{"compound": "Ti2V3B6", "space_group": "Cmmm", "method": "r2SCAN", "DOS at the Fermi level [per eV per atom]": 0.24}